{"compound": "ordered GeTe0.75S0.25", "space_group": "R3m", "method": "GGA-PBE", "D_calc [g cm⁻³]": 5.488, "average nearest-neighbor distance [Å]": 2.669, "unit-cell parameter a [Å]": 8.306, "unit cell dimension c [Å]": 10.72, "average nearest-neighbor distance around Te (CN = 3) [Å]": 2.904, "average nearest-neighbor distance around S (CN = 3) [Å]": 2.486}
{"compound": "ScAl3N4", "space_group": "Cm", "system": "(010) surface, 6.5 Å film", "method": "DFT-LDA", "electron affinity (EA) [eV]": 2.7}
{"compound": "6H-silicon carbide", "space_group": "P63mc", "system": "neutral O_i, in the silicon-rich limit, using a cell of 48 atoms", "method": "WC", "remark": "doubtful: it includes the strain energy of another functional's geometry", "formation energy [eV]": 1.0}
{"compound": "PbSnSTe(100) slab", "space_group": "Pmmn", "system": "8.7 Å slab", "method": "GGA-PBE", "IP [eV]": 4.1}